First-principles data

* Sb₂Se₃(100) on an AgInS₂(110) substrate: r²SCAN+rVV10 W_sep 0.35 J/m^2, minimum distance across the interface d_min 2.89 Å, interface dipole -0.68 eV
* solid solution of strontium in aluminum at a temperature of 500 K: r²SCAN GB segregation free energy -1.738 eV, E_seg,min -2.549 eV, excess volume per solute atom 25.769 Å³
* CuPd(110)/W₂B(101): r²SCAN+rVV10 W_sep 4.36 J/m^2, work of adhesion (limited to the metal's work of cohesion) 3.90 J/m^2, Young contact angle θY 0 degrees, interface distance d_int 1.89 Å
* ScCu/Ge(110) interface: r²SCAN with HSE06 band edges (remark: this method failed its lab check) n-type Schottky barrier 0.41 eV, p-type Schottky barrier 0.25 eV